Calculated properties

We ran HSE06 on the hafnium-magnesium pair (Hf(Si)–Mg(Si)) in quartz (O₂Si) (space group P3₂21, No. 154) (in its lowest form at each charge) (remark: the pair may not be bound; not checked against measurements) and found that its charge-state transition level (-/2-) referenced to the VBM is 3.55 eV.
When gaseous SiF2(NH3) (name: amminedifluorosilicon) is calculated with binary-encounter-Bethe (BEB) theory on G0W0 levels//ωB97X-D3(BJ) (remark: not checked against measurements), the total electron impact ionisation cross-section at 10 eV is 0.226 Å², the total electron impact ionisation cross-section at 12 eV is 0.604 Å², the total electron impact ionisation cross-section at 15 eV is 1.16 Å², the total electron impact ionisation cross-section at 20 eV is 2.64 Å², the total electron impact ionisation cross-section at 30 eV is 5.23 Å² and the total electron impact ionisation cross-section at 50 eV is 7.65 Å².
When an interstitial carbon atom in cubic Al₂Pt (space group Fm3̄m, No. 225) (C takes a site of Pt and pushes that atom out, under 1 bar each of CH4 and H2, if no compound forms) is calculated with RPBE on rescaled r2SCAN geometries (remark: not checked against measurements; the lowest interstitial has a host atom off its site, which may take a high barrier to reach; in the undisturbed crystal it would dissolve less, bind to vacancies more strongly and perhaps move faster), the common logarithm of the equilibrium C-to-host atom ratio in solid solution at 100 °C is -38.3, the common logarithm of the equilibrium C-to-host atom ratio in solid solution at 400 °C is -18.2 and the common logarithm of the equilibrium C-to-host atom ratio in solid solution at 800 °C is -8.6.
When thermal ALD of Ni on Ni(111) using nickelocene followed by CH₃CH₂I and then H₂ (doses: 10 Pa for 2 s then 100 Pa for 10 s then 100 Pa for 10 s, with 5 s purges) is calculated with a mean-field microkinetic model on rev-vdW-DF2 (worse than guessing on published processes) (remark: this model missed its lab check; the model has no sink for the precursor's carbon, so any that stays limits growth; self-limited growth, with solid C favoured), the net growth per cycle of nickel at a deposition temperature of 200 °C is 0.32 atoms/nm².
When a C atom (in C6H18N3Ta; bonded to 3 H and N; one of 6 alike) of the adsorbed product of the step O-H* + O-Ta(NMe2)4* → (O)2Ta(NMe2)3* + HNMe2 (earlier: Ta(NMe2)5 binds at O-H and loses NMe2 as HNMe2) on a-InGaZnO₄ (6.9 OH/nm²) (coverage 0.86 per nm²) is calculated with r2SCAN ΔSCF on r2SCAN+rVV10 geometries (remark: not checked against measurements; one small patch, and a learned potential made the glass; the surface is metastable, as it has a lower form; the product may have lower forms), the C 1s CLS relative to the C bound to 3 H and N in gas-phase PDMAT is 0.36 eV, the initial-state part of the C 1s shift (relative to C bonded to 3 H and N in gaseous Ta(NMe2)5) is 1.10 eV and the final-state (screening) part of the C 1s shift (relative to C bonded to 3 H and N in gaseous Ta(NMe2)5) is -0.74 eV.
When the P-4m2 phase of GaAlAs₂ in which carbon substitutes for 12.5% of the aluminum atoms (1.4×10²¹ dopants per cm³) (ordered alloy, periodic array of neutral dopants, at the undoped r2SCAN lattice, no spin-orbit coupling) is calculated with LAK on r2SCAN geometries (remark: not checked against measurements), the C character of the CBM is 2.7 % and the spin splitting at the bottom of the conduction band (E_minority − E_majority) is 0.036 eV.
We ran r2SCAN on r2SCAN+rVV10 geometries on intact adsorbed AlMe3 on clean amorphous Al₂O₃ (coverage 0.90 per nm²) (remark: one small patch, and a learned potential made the glass; at best metastable, as a reacted form is lower) and found that its vacuum-level shift upon adsorption (vs. the adsorbate-free surface) is -0.33 eV.
When Sn on Zr's site in amorphous Ni50Zr50 (mean over sites) is calculated with PBEsol on r2SCAN geometries (remark: the same calculation in r2SCAN missed its lab check; a learned potential made the glass; only 2 sites gave a value; sites were chosen for an easy hop of the host's atom), the relative activation energy for vacancy hopping vs Zr (barrier difference less binding) is 0.08 eV.
When H adsorbed as a single atom on NiSi(111) with Ni/Si termination and 2.6 PF₃ units per nm² preadsorbed (1.16 nm² cell) is calculated with optB88-vdW//rev-vdW-DF2 (remark: the same calculation in rev-vdW-DF2 missed its lab check on clean surfaces), the H₂(g)-referenced formation energy is -0.76 eV and the E_ads − E_ads(clean surface), positive if weaker is -0.15 eV.
We ran ωB97X-D3(BJ) on gaseous Sb(NCO)3⁺ (doublet, cation of: tris(isocyanato)antimony) and found that its Hirshfeld charge on Sb is 0.95 e, its Hirshfeld charge on each isocyanato ligand is 0.02 e, its Hirshfeld spin density on Sb is 0.39 and its Hirshfeld spin population on each isocyanato ligand is 0.20.
We ran optB88-vdW//rev-vdW-DF2 on TiF₄ on Si-terminated C54 TiSi₂(111) with 17.6 preadsorbed H atoms per nm² (1.36 nm² cell) (remark: the same calculation in rev-vdW-DF2 missed its lab check on clean surfaces; the surface itself rearranges; the layer has a lower arrangement that the search missed; the search may have missed a lower arrangement of the layer; may include a further rebuilding of the surface) and found that its energy of adsorption (negative = exothermic) is -0.35 eV and its E_ads − E_ads(clean surface), positive if weaker is -0.04 eV.
When the product complex of the gas-phase ligand exchange RhF6 + SiCl4 → RhClF5 + SiCl3F (quartet) is calculated with PBE0-D3(BJ)//ωB97X-D3(BJ) (remark: not checked against measurements), the enthalpy change from the free reactants at 298 K is -118.2 kJ mol⁻¹.